First-principles data

1. GdRh2 (Fd-3m): r2SCAN density of states within about 0.2 eV of the Fermi level 0.515 states/eV per atom, spin polarisation near the Fermi level 6.01 %, largest spin moment on one atom 6.856 μB
2. TiMoNb3Ru5 (Pm): PBEsol density of states within about 0.2 eV of the Fermi level 0.696 states/eV per atom
3. AgCuSnSe₃ (Cm, no. 8), +0.75% uniaxial deformation along [100]: LDA density of states within about 0.2 eV of the Fermi level 0.095 states/eV per atom
4. CaNi₂P₂ (I4/mmm, no. 139), +1.2% uniaxial deformation along [001]: r2SCAN density of states within about 0.2 eV of the Fermi level 0.422 states/eV per atom